DFT results

At the hybrid DFT (HSE06) level, BiTi4S8 (space group C2) shows a calculated E_gap of 1.0 eV.